NiRhAl4 in R-3m
functional: PBE
atomic volume: 16.1 A^3/atom

K2HgPt2Te4 in C2/m
functional: PBE
atomic volume: 34.8 A^3/atom

iron nickel hydride (FeNi$_{3}$H) in No. 221
functional: r2SCAN
atomic volume: 9.1 A^3/atom

A15 V$_{3}$As
functional: PBE
atomic volume: 13.2 A^3/atom

thallium gold telluride (TlAuTe) in No. 198
functional: r²SCAN+rVV10
atomic volume: 29.9 A^3/atom

MoO$_{2}$F$_{2}$ (molybdenum difluoride dioxide) in No. 42
functional: r²SCAN+D4
atomic volume: 12.9 A^3/atom

Th3C in P-3m1
functional: r2SCAN
atomic volume: 26.1 A^3/atom

manganese iron fluoride (MnFeF$_{6}$) in No. 15
functional: r²SCAN+U
atomic volume: 12.6 A^3/atom

Ba$_{2}$TaO$_{3}$(BO$_{3}$) in No. 2
functional: r2SCAN
atomic volume: 15.3 A^3/atom

CaBe(CO$_{3}$)$_{2}$ in No. 20
functional: r2SCAN
atomic volume: 13.1 A^3/atom

lithium iron oxide (Li$_{5}$Fe$_{3}$O$_{8}$) in No. 1
functional: r²SCAN+U
atomic volume: 8.7 A^3/atom

thallium copper tantalum sulfide (Tl$_{3}$Cu$_{3}$Ta$_{2}$S$_{8}$) in No. 5
functional: r²SCAN+rVV10
atomic volume: 23.8 A^3/atom

BeGeV$_{2}$O$_{8}$ in No. 81
functional: r2SCAN
atomic volume: 17.0 A^3/atom

cesium nickel oxide (Cs$_{2}$NiO$_{2}$) in No. 139
functional: r²SCAN+rVV10
atomic volume: 25.4 A^3/atom

titanium ruthenium fluoride (TiRuF$_{6}$) in No. 148
functional: r²SCAN+rVV10
atomic volume: 12.3 A^3/atom

CsMn4As3 in P4/mmm
functional: PBE
atomic volume: 22.5 A^3/atom

AlVO$_{4}$ (aluminum vanadate) in No. 63, no spin
functional: r2SCAN
atomic volume: 10.8 A^3/atom

Cs6OTeBr2 in R3
functional: r²SCAN+rVV10
atomic volume: 45.2 A^3/atom

rubidium platinum hydride (Rb$_{3}$PtH$_{5}$) in No. 127
functional: r2SCAN
atomic volume: 19.8 A^3/atom

barium cadmium arsenide (BaCd$_{2}$As$_{2}$) in No. 139
functional: HSEsol
atomic volume: 25.6 A^3/atom

indium tantalum oxide (InTa$_{7}$O$_{19}$) in No. 188
functional: HSE06
atomic volume: 12.2 A^3/atom

Al$_{3}$CrO$_{4}$(OH)$_{4}$ in No. 6
functional: r²SCAN+rVV10
atomic volume: 7.2 A^3/atom

cobalt aluminum boride (CoAlB) in No. 129
functional: r2SCAN
atomic volume: 10.1 A^3/atom

chromium iridium silicide (Cr$_{5}$Ir$_{2}$Si) in No. 25
functional: PBE
atomic volume: 12.5 A^3/atom